When a vacuum-separated Hf0.5Zr0.5O2 (010) slab containing 6 cation planes and constructed from the non-centrosymmetric orthorhombic structure (space group Pca2_1) (polar axis c, Hf and Zr in alternate planes, 2×1 cell, bare, doped with 2 N for O and 1 O vacancy per 53 Å² cell, dopants in the middle layers) is calculated with r²SCAN+rVV10 (remark: not checked against measurements; the doped film is only metastable; the k-mesh can miss a band edge), the ionisation potential averaged over the two faces is 8.00 eV, the mean of the top- and bottom-surface EAs is 4.33 eV and the calculated band gap (counting any surface states) is 3.68 eV.

We ran r²SCAN+rVV10 on a free-standing (101) film of 8 cation layers cut from polar orthorhombic (Pca21) HfO2 (polar axis c, with 1 × (O added as a peroxide) on each face per 36 Å² cell) (remark: not checked against measurements; it may have no barrier to the lower form; only metastable; the k-mesh can miss a band edge) and found that its ionization potential of the positively poled surface is 4.06 eV, its χ (P⁺ surface) is 2.21 eV and its calculated band gap (counting any surface states) is 1.86 eV.